Calculations on the reaction O-H* + Ru(EtCp)(dmpd) → O-Ru(EtCp)* + Hdmpd (Ru(EtCp)(dmpd) = (2,4-dimethylpentadienyl)(ethylcyclopentadienyl)ruthenium) at a full inhibitor layer of acetic acid (bound by AcOH + OH* → C2H3O2* + H2O; 0.7 per nm²) on methylated amorphous SiO2 (a model of SiOCH), with 2.8 Si-CH3 and 1.4 OH per nm² (1.45 nm² cell) with r2SCAN+rVV10 (remark: not checked against measurements; one patch of a glass that a learned potential made; the slab may have a lower form; the top may be a constrained point on the way into the layer) yield a change in transition-state energy on inhibition, inhibited minus uninhibited, most favourable site on each surface of 0.42 eV.
With transition-state theory on optB88-vdW//r2SCAN+rVV10, we obtain for the reaction [C2H5S]* + Hf(NMe2)4 → NMe2* + [C2H5S]Hf(NMe2)3 (Hf(NMe2)4 = tetrakis(dimethylamido)hafnium) at a full inhibitor layer of diethyl disulfide (bound by Et2S2 → 2 C2H5S*; 2.7 per nm²), less one molecule per cell, on bare W(110) (1.48 nm² cell, gas at 10 Pa) (remark: not checked against measurements; an unconfirmed saddle; with estimated vibrations) a log10 of the first-order rate constant for reaction of the adsorbed species, in s⁻¹, at 250 °C of 0.6.
Calculations on the reaction [C6H6N]* + LaCp3 → C5H5* + [C6H6N]La(C5H5)2 (LaCp3 = tris(cyclopentadienyl)lanthanum) at a full inhibitor layer of aniline (bound by aniline + OH* → C6H6N* + H2O; 4.2 per nm²) on amorphous HfO2 with 6.7 OH per nm² (1.19 nm² cell, gas at 10 Pa) with transition-state theory on rev-vdW-DF2//r2SCAN+rVV10 (remark: not checked against measurements; from a constrained structure, not a true saddle; one patch of a glass that a learned potential made; the constraint may raise the top; with estimated vibrations) yield an Arrhenius activation energy of the surface reaction starting from the adsorbed state at 250 °C of 2.22 eV, a log10 of the first-order rate constant for reaction of the adsorbed species, in s⁻¹, at 250 °C of -9.9, a log10 of the rate constant of the reverse reaction in s⁻¹ at 250 °C of 2.8 and a log10 of the fraction of impinging molecules that react at 250 °C of -21.2.
With r2SCAN+rVV10, we obtain for the reaction O-H* + Hf(OiPr)4 → O-Hf(OiPr)3* + iPrOH (Hf(OiPr)4 = tetraisopropoxohafnium) on TiN(111) terminated by a full O overlayer where the next N plane would sit, with one H per three O (1.62 nm² supercell) (remark: not checked against measurements) an energy change of reaction from isolated reactants to adsorbed products of -2.75 eV, a reaction energy from the separated reactants to the separated products of -1.45 eV and an E_des of the gaseous product of 1.30 eV.